DFT results

r2SCAN with spin–orbit coupling + Boltzmann transport gives β-ZrSi (remark: the same calculation in r2SCAN missed its lab check) a phonon-limited resistivity at 295 K (along a) of 14.8 μΩ cm, a phonon-limited resistivity at 295 K (along b) of 14.3 μΩ cm, a phonon-limited resistivity at 295 K (along c) of 11.2 μΩ cm and a phonon-limited resistivity at 295 K (averaged over directions) of 13.3 μΩ cm.
RPBE + Boltzmann transport gives LiNi2Si [Fm-3m] (remark: the same calculation in r2SCAN missed its lab check) a phonon-limited resistivity at 295 K of 6.88 μΩ cm, a phonon-limited resistivity at 373 K of 8.96 μΩ cm and a phonon-limited resistivity at 673 K of 16.7 μΩ cm.
RPBE + Boltzmann transport with electron-phonon scattering gives cubic Al3Zr (remark: the same calculation in r2SCAN missed its lab check) a phonon-limited resistivity at 295 K of 10.3 μΩ cm and an electron mean free path at 295 K, as ρλ over the phonon-limited resistivity of 9.40 nm.
RPBE + Boltzmann transport with electron-phonon scattering gives WC-type ZrTe (remark: the same calculation in r2SCAN missed its lab check; may not be converged) a phonon-limited resistivity at 295 K (along a) of 55.7 μΩ cm, a phonon-limited resistivity at 295 K (along c) of 32.2 μΩ cm, a phonon-limited resistivity at 295 K (from the conductivity's mean over directions) of 44.8 μΩ cm and an electron mean free path at 295 K, as ρλ over the phonon-limited resistivity of 40.3 nm.
r2SCAN + Boltzmann transport gives PdBi [P63/mmc] (remark: this method missed its lab check) a phonon-limited resistivity at 295 K (along a) of 10.4 μΩ cm, a phonon-limited resistivity at 295 K (along c) of 13.3 μΩ cm and a phonon-limited resistivity at 295 K (averaged over directions) of 11.2 μΩ cm.
r2SCAN + Boltzmann transport predicts that V2B3 [Cmcm] (remark: this method missed its lab check) has a phonon-limited resistivity at 295 K (along a) of 12.7 μΩ cm, a phonon-limited resistivity at 295 K (along b) of 16.5 μΩ cm, a phonon-limited resistivity at 295 K (along c) of 10.5 μΩ cm and a phonon-limited resistivity at 295 K (averaged over directions) of 12.8 μΩ cm.
r2SCAN + Boltzmann transport predicts that Heusler Rh2CuSn (remark: this method missed its lab check) has a phonon-limited resistivity at 295 K of 4.63 μΩ cm, a phonon-limited resistivity at 373 K of 5.93 μΩ cm and a phonon-limited resistivity at 673 K of 10.7 μΩ cm.
PBEsol + Boltzmann transport with electron-phonon scattering gives LiPd [P-6m2] (remark: the same calculation in r2SCAN missed its lab check) a phonon-limited resistivity at 295 K (along a) of 2.73 μΩ cm, a phonon-limited resistivity at 295 K (along c) of 9.39 μΩ cm, a phonon-limited resistivity at 295 K (from the conductivity's mean over directions) of 3.57 μΩ cm and an electron mean free path at 295 K, as ρλ over the phonon-limited resistivity of 30.1 nm.
PBEsol + Boltzmann transport with electron-phonon scattering predicts that LiCu2Si [Fm-3m] (remark: the same calculation in r2SCAN missed its lab check) has a phonon-limited resistivity at 295 K of 5.13 μΩ cm and an electron mean free path at 295 K, as ρλ over the phonon-limited resistivity of 17.6 nm.
r2SCAN + Boltzmann transport with electron-phonon scattering gives BaAu2 [P6/mmm] (remark: this method missed its lab check) a phonon-limited resistivity at 295 K (along a) of 15.3 μΩ cm, a phonon-limited resistivity at 295 K (along c) of 31.4 μΩ cm, a phonon-limited resistivity at 295 K (from the conductivity's mean over directions) of 18.5 μΩ cm and an electron mean free path at 295 K, as ρλ over the phonon-limited resistivity of 13.0 nm.
r2SCAN + Boltzmann transport predicts that Li2RhAl [F-43m] (remark: this method missed its lab check) has a phonon-limited resistivity at 295 K of 7.36 μΩ cm, a phonon-limited resistivity at 373 K of 9.64 μΩ cm and a phonon-limited resistivity at 673 K of 18.3 μΩ cm.
r2SCAN + Boltzmann transport with electron-phonon scattering gives L12 PdCu3 [Pm-3m] (remark: this method missed its lab check) a phonon-limited resistivity at 295 K of 2.75 μΩ cm and an electron mean free path at 295 K, as ρλ over the phonon-limited resistivity of 29.4 nm.
r2SCAN with spin–orbit coupling + Boltzmann transport gives CsCl-type RhBe (remark: the same calculation in r2SCAN missed its lab check) a phonon-limited resistivity at 295 K of 6.49 μΩ cm, a phonon-limited resistivity at 373 K of 8.38 μΩ cm and a phonon-limited resistivity at 673 K of 14.6 μΩ cm.
RPBE + Boltzmann transport predicts that Al6Re [Cmcm] (remark: the same calculation in r2SCAN missed its lab check) has a phonon-limited resistivity at 295 K (along a) of 94.3 μΩ cm, a phonon-limited resistivity at 295 K (along b) of 42.9 μΩ cm, a phonon-limited resistivity at 295 K (along c) of 45.4 μΩ cm and a phonon-limited resistivity at 295 K (averaged over directions) of 53.6 μΩ cm.
r2SCAN + Boltzmann transport with electron-phonon scattering gives Ti2AlN [P63/mmc] (remark: this method missed its lab check) a phonon-limited resistivity at 295 K (along a) of 15.8 μΩ cm, a phonon-limited resistivity at 295 K (along c) of 23.8 μΩ cm, a phonon-limited resistivity at 295 K (from the conductivity's mean over directions) of 17.8 μΩ cm and an electron mean free path at 295 K, as ρλ over the phonon-limited resistivity of 7.72 nm.
r2SCAN + Boltzmann transport with electron-phonon scattering gives NiSi [Pmmn] (c > b > a) (remark: this method missed its lab check) a phonon-limited resistivity at 295 K (along a) of 11.4 μΩ cm, a phonon-limited resistivity at 295 K (along b) of 11.0 μΩ cm, a phonon-limited resistivity at 295 K (along c) of 6.82 μΩ cm, a phonon-limited resistivity at 295 K (from the conductivity's mean over directions) of 9.21 μΩ cm and an electron mean free path at 295 K, as ρλ over the phonon-limited resistivity of 14.5 nm.
r2SCAN + Boltzmann transport with electron-phonon scattering gives ZrSi2 [Cmcm] (axes c < a < b) (remark: this method missed its lab check) a phonon-limited resistivity at 295 K (along a) of 14.4 μΩ cm, a phonon-limited resistivity at 295 K (along b) of 33.5 μΩ cm, a phonon-limited resistivity at 295 K (along c) of 12.1 μΩ cm, a phonon-limited resistivity at 295 K (from the conductivity's mean over directions) of 16.5 μΩ cm and an electron mean free path at 295 K, as ρλ over the phonon-limited resistivity of 14.3 nm.
r2SCAN + Boltzmann transport gives MgAl2 [I41/amd] (remark: this method missed its lab check) a phonon-limited resistivity at 295 K (along a) of 5.37 μΩ cm, a phonon-limited resistivity at 295 K (along c) of 6.41 μΩ cm and a phonon-limited resistivity at 295 K (averaged over directions) of 5.67 μΩ cm.
r2SCAN + Boltzmann transport gives Sc3MgRu2 [P4/mmm] (remark: this method missed its lab check) a phonon-limited resistivity at 295 K (along a) of 12.6 μΩ cm, a phonon-limited resistivity at 295 K (along c) of 10.3 μΩ cm and a phonon-limited resistivity at 295 K (averaged over directions) of 11.7 μΩ cm.
r2SCAN + Boltzmann transport with electron-phonon scattering gives hcp Ca [P63/mmc] a phonon-limited resistivity at 295 K (along a) of 8.73 μΩ cm, a phonon-limited resistivity at 295 K (along c) of 6.94 μΩ cm, a phonon-limited resistivity at 295 K (from the conductivity's mean over directions) of 8.04 μΩ cm and an electron mean free path at 295 K, as ρλ over the phonon-limited resistivity of 20.4 nm.
r2SCAN + Boltzmann transport with electron-phonon scattering gives Pd5SnP [P4/mmm] (remark: this method missed its lab check) a phonon-limited resistivity at 295 K (along a) of 21.0 μΩ cm, a phonon-limited resistivity at 295 K (along c) of 17.7 μΩ cm, a phonon-limited resistivity at 295 K (from the conductivity's mean over directions) of 19.8 μΩ cm and an electron mean free path at 295 K, as ρλ over the phonon-limited resistivity of 7.22 nm.
PBEsol + Boltzmann transport with electron-phonon scattering predicts that ordered PtCd0.5Zn0.5 [P4/mmm] (remark: the same calculation in r2SCAN missed its lab check) has a phonon-limited resistivity at 295 K (along a) of 3.69 μΩ cm, a phonon-limited resistivity at 295 K (along c) of 2.53 μΩ cm, a phonon-limited resistivity at 295 K (from the conductivity's mean over directions) of 3.20 μΩ cm and an electron mean free path at 295 K, as ρλ over the phonon-limited resistivity of 35.3 nm.
PBEsol + Boltzmann transport predicts that theta-TaN [P-6m2] (remark: the same calculation in r2SCAN missed its lab check) has a phonon-limited resistivity at 295 K (along a) of 23.2 μΩ cm, a phonon-limited resistivity at 295 K (along c) of 33.2 μΩ cm and a phonon-limited resistivity at 295 K (averaged over directions) of 25.8 μΩ cm.
PBEsol + Boltzmann transport gives Al5W [P6322] (remark: the same calculation in r2SCAN missed its lab check) a phonon-limited resistivity at 295 K (along a) of 9.91 μΩ cm, a phonon-limited resistivity at 295 K (along c) of 15.0 μΩ cm and a phonon-limited resistivity at 295 K (averaged over directions) of 11.2 μΩ cm.